Computed values

[PET-MAD-S 1.6 (machine-learned potential)] AlGa₃P₃As (space group No. 25): cell volume per atom = 20.9 Å³/atom